| Formula | Space group | System | Method | Result |
|---|---|---|---|---|
| ordered Ge0.375Si0.625 | Amm2 | +2% biaxial strain parallel to (100), zero out-of-plane strain | SevenNet-0 (machine-learned potential) | elastic strain energy 8.928 meV atom⁻¹; average in-plane stress (σ_xx + σ_yy)/2 (tensile > 0) 3.172 GPa |
| NaNbS2 | P63/mmc | -1.2% isotropic strain within the (10-10) plane | PET-MAD-S 1.6 (machine-learned potential) | elastic strain energy 2.584 meV atom⁻¹; average in-plane stress (σ_xx + σ_yy)/2 (tensile > 0) -1.974 GPa |
| trigonal Te | P3221 | -3% uniaxial strain along [1-100] | PBE+D3(BJ) | elastic strain energy 3.028 meV atom⁻¹; applied uniaxial stress (σ > 0 for tension) -1.012 GPa |
| Co2AgCu | R3m | +1% isotropic strain within the (0001) plane | EAM (force field) | elastic strain energy 1.894 meV atom⁻¹; average in-plane stress (σ_xx + σ_yy)/2 (tensile > 0) 2.270 GPa |
| Cd3Se2Te | Cmc21 | +2% isotropic strain within the (010) plane | bond-order (force field) | elastic strain energy 6.131 meV atom⁻¹; average in-plane stress (σ_xx + σ_yy)/2 (tensile > 0) 1.608 GPa |
| HfZrNb2O8 | P2/m | uniaxially strained by -1.6% along [001] | PBE | elastic strain energy 1.274 meV atom⁻¹; applied uniaxial stress (σ > 0 for tension) -2.356 GPa |
| Ti2MoPtSi4 | Pm | +3% isotropic strain within the (001) plane | r2SCAN | elastic strain energy 7.773 meV atom⁻¹; average in-plane stress (σ_xx + σ_yy)/2 (tensile > 0) 2.389 GPa |
| In4GaAlP6 | Cm | +2.25% shear strain between [001] and [010] | PET-OMAD-S (machine-learned potential) | elastic strain energy 0.822 meV atom⁻¹; shear stress τ 0.489 GPa |
| Mg4Se3S | Pm-3m | +2.4% shear strain between [001] and [110] | PBEsol | elastic strain energy 1.581 meV atom⁻¹; shear stress τ 1.048 GPa |
| BaSrHf2O6 | P4/mmm | uniaxially strained by -0.5% along [001] | CHGNet 0.3.0+D3(BJ) (machine-learned potential) | elastic strain energy 0.291 meV atom⁻¹; applied uniaxial stress (σ > 0 for tension) -1.302 GPa |
| CaAgAs | P-62m | +1.6% isotropic strain within the (0001) plane | r2SCAN | elastic strain energy 3.861 meV atom⁻¹; average in-plane stress (σ_xx + σ_yy)/2 (tensile > 0) 1.907 GPa |
| InBP2 | R3m | +2.4% isotropic strain within the (0001) plane | PBE | elastic strain energy 9.046 meV atom⁻¹; average in-plane stress (σ_xx + σ_yy)/2 (tensile > 0) 3.248 GPa |
| ordered Sn0.5Ge0.2Si0.3 | R3m | uniaxially strained by +1.5% along [0001] | PET-MAD-S 1.6 (machine-learned potential) | elastic strain energy 1.898 meV atom⁻¹; applied uniaxial stress (σ > 0 for tension) 1.378 GPa |
| Cd6S3Se2Te | P3m1 | +1.5% biaxial strain in the (0001) plane, other dimensions held | Stillinger-Weber (force field) | elastic strain energy 4.885 meV atom⁻¹; average in-plane stress (σ_xx + σ_yy)/2 (tensile > 0) 1.863 GPa |
| Ag2AlInTe4 | I-4 | -0.8% isotropic strain within the (001) plane | r2SCAN | elastic strain energy 0.577 meV atom⁻¹; average in-plane stress (σ_xx + σ_yy)/2 (tensile > 0) -0.352 GPa |
| ZrPtSe4 | P2/m | uniaxially strained by +3% along [100] | LDA | elastic strain energy 2.039 meV atom⁻¹; applied uniaxial stress (σ > 0 for tension) 0.966 GPa |